Q: What does HSE06 hybrid DFT give for Hf$_3$Zr$_3$GaBi$_2$(10$\bar{1}$0) (P$\bar{6}$2m, hexagonal) (19.7 Å film)?
A: The calculated band gap E$_g$ is 0.00 eV.

Task: estimate the SCAN0 result for RaSr$_2$Cd$_6$As$_6$ (P$\bar{3}$1m, trigonal) (remark: doubtful: it includes the strain energy of another functional's geometry).
Answer: mixing enthalpy with respect to P$\bar{3}$m1 RaCd$_2$As$_2$ and P$\bar{3}$m1 SrCd$_2$As$_2$ 11.66 meV per atom

Task: estimate the r2SCAN meta-GGA result for a (010) slab of vanadium dioxide (VO$_2$) (Cmcm, orthorhombic) (10.4 Å film).
Answer: average nearest-neighbour interatomic distance 1.728 angstrom, film thickness (nucleus to nucleus) 9.842 angstrom and shortest nearest-neighbor distance 1.617 angstrom

Task: estimate the DFT (PBEsol) result for CaY$_8$ (I4/mmm, tetragonal) (remark: without LO-TO splitting).
Answer: highest optical phonon frequency at Γ 159 cm⁻¹

Task: estimate the GAM result for Ga$_5$PAs$_3$Sb(11$\bar{2}$0) (R3m, rhombohedral) (4.0 Å film) (remark: doubtful: it includes the strain energy of another functional's geometry).
Answer: E$_{surf}$ 0.29 J m⁻²

Q: What does HSE06 hybrid DFT give for BaSr2CaMg4Co4Ga8 (I4/mmm) (remark: doubtful: it includes the strain energy of another functional's geometry)?
A: The mixing enthalpy with respect to P4/mmm BaSrMg$_2$Co$_2$Ga$_4$ and P4/mmm SrCaMg$_2$Co$_2$Ga$_4$ is 20.69 meV per atom.

Task: estimate the r²SCAN+rVV10 result for Sr$_2$MgSb$_2$(010) (Cmc2$_1$, orthorhombic) (8.8 Å film).
Answer: ionization potential (IP) 3.28 eV

Task: estimate the HSE06 hybrid DFT result for Cu$_2$InSn(001) (Pmmn, orthorhombic) (21.3 Å film) (remark: doubtful: it includes the strain energy of another functional's geometry).
Answer: E$_{surf}$ 0.83 J m⁻²

Task: estimate the OFR2 result for a neutral Al-on-Cu antisite (next to 4 Al, 6 Cu and 2 Ni) in NiCu5Al2 (P4/mmm) (32-atom cell).
Answer: near-Fermi-level density of states (DOS, window half-width ≈ 0.4 eV) 0.340 states/eV per atom

Task: estimate the PET-OMat-S (machine-learned potential) result for calcium incorporated on the magnesium sublattice in BaMgGa (P4/nmm, tetragonal) (1 in 8).
Answer: energy of substitution 0.24 eV

Task: estimate the r2SCAN meta-GGA result for TiMoCu(100) (P4/nmm, tetragonal) (7.8 Å film).
Answer: near-Fermi-level density of states (DOS, window half-width ≈ 0.2 eV) 0.919 states/eV per atom

Task: estimate the HSE06+D3 result for a two-dimensional structure of silicon diselenide (SiSe$_2$) (P$\bar{4}$m2, tetragonal) (2 layers).
Answer: calculated minimum vertical band gap 2.305 eV and hole effective mass m$_h$* harmonically averaged over directions 0.502 m_0

Q: What does HSE06+D3 give for a two-dimensional structure of SnPt$_3$S$_2$Se$_6$ (Pm, monoclinic) (2 layers)?
A: The cleaving energy is 0.30 J m⁻².

Task: estimate the DFT (PBEsol) result for Ag substituting for Pd in K2PdF3Cl (Amm2) (1 in 4).
Answer: energy of substitution 0.65 eV

Task: estimate the BLYP result for a neutral platinum vacancy (site 1 of 2) in Ba$_2$Pt$_6$SnGe (C2/m, monoclinic) (30-atom cell).
Answer: near-Fermi-level density of states (DOS, window half-width ≈ 0.4 eV) 0.371 states/eV per atom

Q: What does HSE12s give for gallium incorporated on the zinc sublattice (site 2 of 5) in Ba$_2$CuZn$_7$ (P$\bar{4}$m2, tetragonal) (7.14% Ga)?
A: The near-Fermi-level density of states (DOS, window half-width ≈ 0.4 eV) is 0.507 states/eV per atom.

Task: estimate the DFT (PBEsol) result for a neutral strontium vacancy in SrZrN$_2$ (R$\bar{3}$m, rhombohedral) (52-atom cell, from the pure elements) (remark: doubtful).
Answer: defect formation enthalpy ΔH$_f$ 4.14 eV

Task: estimate the PET-OMat-S (machine-learned potential) result for MnPd$_4$ (I4/m, tetragonal) (remark: not the ground state).
Answer: softest optical mode frequency at q = 0 (negative if unstable) 113.4 cm⁻¹

Task: estimate the HSE12s result for Ta$_5$Cu$_4$Ge$_4$(101) (I4/m, tetragonal) (10.3 Å film).
Answer: calculated band gap E$_g$ 0.00 eV

Q: What does HSE06+D3(BJ) give for a neutral Nb vacancy in ZrNbTe4 (C2/m) (36-atom cell)?
A: The near-Fermi-level density of states (DOS, window half-width ≈ 0.4 eV) is 0.377 states/eV per atom.

Q: What does r²SCAN+rVV10 give for dinickel silicide (Ni$_2$Si) (Fm$\bar{3}$m, cubic)?
A: The calculated band gap E$_g$ is 0.00 eV.
Measurements on Ni2Si (Pnma) find a band gap of 0 eV (metallic, no gap).

Task: estimate the optPBE-vdW result for phosphorus incorporated on the carbon sublattice (6-fold site) in Al$_8$C$_3$N$_4$ (R$\bar{3}$m, rhombohedral) (1 in 9) (remark: doubtful: it includes the strain energy of another functional's geometry).
Answer: energy of substitution 2.02 eV

Q: What does r²SCAN+D3(BJ)-ATM give for Ir substituting for Pd in Cs2PdSb2 (C2/c) (1 in 6)?
A: The energy of substitution is 1.62 eV.

Q: What does DFT (PBEsol) give for neutral boron in an interstitial position in Ta$_5$Al$_3$ (Fmmm, orthorhombic) (32-atom cell)?
A: The near-Fermi-level density of states (DOS, window half-width ≈ 0.4 eV) is 0.501 states/eV per atom.